First-principles data

With PBEsol on HSE06 geometries, we obtain for Ag on Ge's site in diamond-cubic Ge (space group Fd-3m) (at the measured lattice, charge -2, spin 1/2, about Cs symmetry) (remark: probably depends on the cell's size; sensitive to the k-mesh) an integrated spin density summed over all Ag sites of 0.11 electrons and an integrated spin density summed over all Ge sites of 0.89 electrons. With harmonic transition-state theory on r²SCAN+rVV10//rev-vdW-DF2, we obtain for the reaction Ru(Me-amd)2(CO)2* + O* → Ru(CH3NC(CH3)NCH2)(Me-amd)(CO)2* + OH* on Ru(0001) precovered with 7.5 O per nm² (1.59 nm² cell, Me-amd: N,N'-dimethylacetamidinate) (remark: the same calculation in rev-vdW-DF2 missed its lab check on clean surfaces' barriers; may be too fast, as any rise to the separated fragments isn't counted) a 200 °C forward rate constant per site at unit coverages, log10(k/s⁻¹) of -3.6, a 300 °C forward rate constant per site at unit coverages, log10(k/s⁻¹) of -0.8 and a 400 °C forward rate constant per site at unit coverages, log10(k/s⁻¹) of 1.2.